With r2SCAN meta-GGA, we obtain for RbKMgSnTe4 in I222, no. 23 a hole effective mass (harmonic mean over directions) of 0.702 m₀, a Voigt–Reuss–Hill shear modulus of 11.09 GPa, an E_Hill of 27.63 GPa, an energy relative to the composition-weighted average of K2MgSnTe4 and Rb2MgSnTe4 in their I-42m forms of 2.120 meV per atom, a VRH Poisson's ratio of 0.245 and an aggregate compressional wave velocity V_P of 2.709 km s⁻¹.
Calculations on Cu4Si2SeS5 in Cm, no. 8 with DFT (PBEsol) yield a hole effective mass (harmonic mean over directions) of 0.691 m₀ and an energy relative to the composition-weighted average of Cu2SiS3 and Cu2SiSe3 in their Cmc21 forms of 1.344 meV per atom.
With r2SCAN meta-GGA, we obtain for BaAl2O4 (barium aluminum oxide) in P21/m, no. 11 (remark: doubtful) a hole effective mass (harmonic mean over directions) of 2.118 m₀.
With DFT-LDA, we obtain for Sn2Pb2GeSTe4 in Imm2, no. 44 a hole effective mass (harmonic mean over directions) of 0.080 m₀ and an energy relative to the composition-weighted average of Sn2Ge3STe4 and Sn2Pb3STe4 in their Cm forms of -7.301 meV per atom.
Calculations on Cu2CdSiS2Se2 in P1 with r2SCAN meta-GGA yield a hole effective mass (harmonic mean over directions) of 0.455 m₀.
With OFR2, we obtain for Rb5AuO2Te in P4/mmm, no. 123 (remark: doubtful) a hole effective mass (harmonic mean over directions) of 2.054 m₀.
With rVV10, we obtain for a freestanding sheet of SnGeS2Se2 in P21/m, no. 11 (thickness 1 layer) a hole effective mass (harmonic mean over directions) of 0.709 m₀.
With HISS, we obtain for CsKPtTe2 in Imm2, no. 44 a hole effective mass (harmonic mean over directions) of 0.619 m₀, a Voigt–Reuss–Hill shear modulus of 8.03 GPa, an E_Hill of 21.69 GPa, a VRH Poisson's ratio of 0.351, an aggregate compressional wave velocity V_P of 2.469 km s⁻¹ and a transverse sound velocity v_t of the polycrystalline aggregate of 1.183 km s⁻¹.
With DFT-LDA, we obtain for SnZrBr6 in R-3 a hole effective mass (harmonic mean over directions) of 1.127 m₀.
With DFT (PBEsol), we obtain for Rb2Li2PbO4 in C2/m, no. 12 a hole effective mass (harmonic mean over directions) of 2.077 m₀, a Voigt–Reuss–Hill shear modulus of 32.30 GPa, an E_Hill of 82.53 GPa, a VRH Poisson's ratio of 0.277 and an aggregate compressional wave velocity V_P of 4.222 km s⁻¹.
With DFT-LDA, we obtain for Ga2SSeTe in Cc, no. 9 a hole effective mass (harmonic mean over directions) of 0.512 m₀.
Calculations on a freestanding sheet of Janus SnSSe in P3m1, no. 156 (2 layers thick) with GLLB-SC yield a hole effective mass (harmonic mean over directions) of 0.437 m₀.
With DFT (PBEsol), we obtain for LaYSn2Sb2O12 in P31m, no. 157 a hole effective mass (harmonic mean over directions) of 2.959 m₀ and an energy relative to the composition-weighted average of LaSnSbO6 and YSnSbO6 in their P-31m forms of -0.439 meV per atom.
With DFT (PBEsol), we obtain for rock-salt barium polonide a hole effective mass (harmonic mean over directions) of 0.284 m₀, a Voigt–Reuss–Hill shear modulus of 15.92 GPa, an E_Hill of 40.32 GPa, an elastic stiffness c11 of 71.11 GPa and an elastic stiffness c12 of 7.64 GPa.
Calculations on CdZn2Te3 in Imm2, no. 44 with DFT (PBEsol) yield a hole effective mass (harmonic mean over directions) of 0.183 m₀, a Voigt–Reuss–Hill shear modulus of 20.09 GPa, an E_Hill of 52.74 GPa, a VRH Poisson's ratio of 0.313 and an aggregate compressional wave velocity V_P of 3.564 km s⁻¹.
Calculations on Pb4SnSTe4 in Cm, no. 8 with DFT (PBEsol) (remark: doubtful) yield a hole effective mass (harmonic mean over directions) of 0.088 m₀.
Calculations on a freestanding sheet of AlPSiS in P3m1, no. 156 (2 layers thick) with rVV10 yield a hole effective mass (harmonic mean over directions) of 3.895 m₀.
With HSE06 hybrid DFT, we obtain for BeCdGe2As4 in I-4, no. 82 a hole effective mass (harmonic mean over directions) of 0.158 m₀ and an energy relative to the composition-weighted average of CdGeAs2 and BeGeAs2 in their I-42d forms of 42.09 meV per atom.
With r2SCAN meta-GGA, we obtain for Ba3La3AsP2Se3 in Cm, no. 8 a hole effective mass (harmonic mean over directions) of 0.613 m₀, a Voigt–Reuss–Hill shear modulus of 31.62 GPa, an E_Hill of 79.02 GPa, an energy relative to the composition-weighted average of BaLaPSe and BaLaAsSe in their R3m forms of 0.604 meV per atom, a VRH Poisson's ratio of 0.249 and an aggregate compressional wave velocity V_P of 4.299 km s⁻¹.
With DFT (PBEsol), we obtain for ScAlTaNbO8 in Cm, no. 8 (remark: doubtful) a hole effective mass (harmonic mean over directions) of 3.277 m₀.
With DFT (PBEsol), we obtain for NaBa4Ta3O12 in Im-3m (remark: doubtful) a hole effective mass (harmonic mean over directions) of 3.296 m₀.
Calculations on a freestanding sheet of ordered Sr0.5Ca0.5I2 in P2/m, no. 10 (thickness 1 layer) with r²SCAN+D3(BJ) yield a hole effective mass (harmonic mean over directions) of 0.673 m₀.
Calculations on In3Ga3Se4Te2 in Cm, no. 8 with rev-vdW-DF2 (remark: doubtful: the gap is so narrow that the bands may be inverted) yield a hole effective mass (harmonic mean over directions) of 0.115 m₀.
With r2SCAN meta-GGA, we obtain for Al4Ga2AsP5 in P1, no. 1 a hole effective mass (harmonic mean over directions) of 0.387 m₀, a median of the optical transition energies of 5.090 eV and an energy relative to the composition-weighted average of Ga6AsP5 and Al6AsP5 in their R3 forms of 3.639 meV per atom.
Calculations on a freestanding sheet of SnO2 (tin(IV) oxide) in P-3m1, no. 164 (3 layers thick) with PBEsol+D3 (remark: doubtful) yield a hole effective mass (harmonic mean over directions) of 5.053 m₀.
With r2SCAN meta-GGA, we obtain for CdS (cadmium(II) sulfide) in Cm, no. 8 a hole effective mass (harmonic mean over directions) of 0.370 m₀. Experimentally, CdS (P63mc) has a hole mass of 0.8 m_e (300 K).
With r²SCAN+D4, we obtain for MgAg2SiTe4 in I-42m, no. 121 a hole effective mass (harmonic mean over directions) of 0.281 m₀.
Calculations on PbBiSbO6 in P312, no. 149 with r2SCAN meta-GGA yield a hole effective mass (harmonic mean over directions) of 0.678 m₀, a Voigt–Reuss–Hill shear modulus of 41.02 GPa, an E_Hill of 107.8 GPa, an energy relative to the composition-weighted average of PbSb2O6 and PbBi2O6 in their P-31m forms of 6.134 meV per atom, a VRH Poisson's ratio of 0.314 and an aggregate compressional wave velocity V_P of 4.467 km s⁻¹.
With r²SCAN+D4, we obtain for Ga2Te4Se in C2/m, no. 12 a hole effective mass (harmonic mean over directions) of 0.324 m₀.
With optB86b-vdW, we obtain for ZrS2 (zirconium disulphide) in R-3m, no. 166 a hole effective mass (harmonic mean over directions) of 0.769 m₀.
Calculations on Si3CN4 in Pm, no. 6 with DFT (PBEsol) yield a hole effective mass (harmonic mean over directions) of 0.583 m₀ and an energy relative to the composition-weighted average of CN and SiN in their Pnnm forms of 180.4 meV per atom.
With PBEsol+U, we obtain for BiSbO4 (bismuth antimonate) in I41/a, no. 88 a hole effective mass (harmonic mean over directions) of 1.964 m₀.